Simulation summary

cubic Y2O3 (Ia-3), Zn on Y's site, on the Y site with 6 O neighbours at a mean 2.28 Å, net spin 3 μB at charge +2 and 2 μB at charge +1, in a metastable form at charge +2 by HISS (remark: the same atoms are lower as another defect; the host also self-traps holes; such values missed their lab check) -> vertical absorption energy for exciting a valence band electron to the defect at charge +2 1.96 eV
ZrSi2 (Cmcm, no. 63), vacancy-mediated Cu diffusion, on Zr's site, paired with a Zr vacancy, axes c < a < b by optB86b-vdW on r2SCAN geometries (remark: the same calculation in r2SCAN missed its lab check) -> diffusion activation energy at constant vacancy concentration 3.24 eV
Rh(111) with no preadsorbed species, band of the antisymmetric Ti-Cl stretch of Cl bonded to Rh and Ti (one mode per cell) at the reacting site before the step TiCl3* → TiCl2* + Cl* (earlier: TiCl4 dissociates at its bond to Cl), supercell cross-section 1.0 nm² by rev-vdW-DF2 (remark: such values missed their lab check in r2SCAN+rVV10) -> vibrational frequency in the harmonic approximation 360 cm⁻¹
HfSiO4 (I41/amd), F on O's site next to a vacancy of Hf, charge 0, spin 1/2, about C1 symmetry, nucleus: Hf with 8 O at 2.11 to 2.27 Å, 4.17 Å from the atom with the most spin by r2SCAN on HSE06 geometries (remark: this charge is never the stable one; the isotropic part lacks core polarization) -> A_iso(¹⁷⁷Hf) -1.43 MHz, ¹⁷⁷Hf anisotropic hyperfine parameter b (A∥ = a + 2b) 0.16 MHz
Mg at the coincidence interface of Cu(111) with W(110), one solute atom per 1.11 nm², matched at 10:8 surface cells, rotated by 5.3°, W strained by -0.3% and -2.3% by RPBE (remark: the same calculation in r2SCAN missed its lab check; an idealized interface, with no sites tried inside the W; the conductor would break within itself first) -> change in Griffith work of interfacial separation per solute atom (Rice-Wang, negative if embrittling), solute on the copper fracture surface -0.21 eV
amorphous Si3N4 surface terminated with 4.3 NH2 and 4.3 NH per nm², etch step (*N)2Si(OH)2 + H2O(g) + H2O(g) → (*N)Si(OH)3 + *NH + H2O(g) (H2O breaking the Si-N back bond, with a second H2O as the proton's relay; once the site has reacted with 1 H2O), attack on the 1.75 Å bond of the Si with pre-reaction bonds to O (1.63, 1.66 Å) and N (1.75, 1.79 Å), in a cell of 1.16 nm² by r2SCAN+rVV10 (remark: its edge-sharing tetrahedra may be unusually reactive; one patch of a glass that a learned potential made; one site of one small amorphous model; the surface is metastable, as it has a lower form) -> highest occupied orbital energy ε_HOMO of the slab relative to E_vac (post-step, any volatile product removed) -4.72 eV, E_LUMO of the reacted slab (E_vac = 0, any gas product removed) -0.85 eV, post-reaction outward dipole of the simulation cell minus that of the pre-reaction surface (any gas-phase product excluded) 0.16 e Å
AlRu (Pm-3m, no. 221), under uniaxial tension along [210], all other stress components relaxed by DFT-r2SCAN -> true stress at 1% tensile strain 2.73 GPa, true stress at 2.5% tensile strain 6.60 GPa, true stress at 5% tensile strain 12.4 GPa, true stress at 7.5% tensile strain 17.5 GPa, true stress at 10% tensile strain 21.9 GPa, true stress at 12.5% tensile strain 25.6 GPa
3C-SiC (F-43m, no. 216), vanadium at the Si position, 3C polytype, charge 0, spin 1/2, about D2d symmetry, nucleus: Si with 4 C at 1.88 to 1.89 Å, 3.09 Å from the atom with the most spin, mean of 4 alike by PBEsol on HSE06 geometries (remark: not a gapped ground state in this method; the isotropic part lacks core polarization) -> isotropic hyperfine constant a(²⁹Si) -0.31 MHz, silicon-29 dipolar hyperfine coupling constant (A∥ − A_iso)/2 -0.22 MHz